Computed values

Task: estimate the rev-vdW-DF2 result for the reaction CH* + O* → OH* + C* on Mo(110) (remark: this method missed its lab check).
Answer: energy barrier measured from the isolated adsorbed reactants 2.04 eV

Task: estimate the RPBE//rev-vdW-DF2 result for CH$_2$C(CH)O* + O* → CH$_2$C(C)O* + OH* on Ru(10$\bar{1}$1).
Answer: energy barrier measured from the isolated adsorbed reactants 1.42 eV

Q: What does r²SCAN+rVV10//rev-vdW-DF2 give for Rh(CH$_2$CHCH$_2$)$_2$* + O* → Rh(CH$_2$CHCH$_2$)* + CH$_2$CHCH$_2$O* on Rh(111) (remark: the same calculation in rev-vdW-DF2 missed its lab check; only an estimate, as no saddle converged; the slab's lower magnetic state isn't used)?
A: The energy barrier measured from the isolated adsorbed reactants is 1.43 eV.

Task: estimate the optB88-vdW//rev-vdW-DF2 result for the reaction Ir(MeCp)(chd)* + O* → Ir(cyclo[CH2CHCHCHCHCH])(MeCp)* + OH* on Ir(211) (chd: 1,3-cyclohexadiene) (remark: the same calculation in rev-vdW-DF2 missed its lab check; a much lower path may exist).
Answer: energy barrier measured from the isolated adsorbed reactants 1.92 eV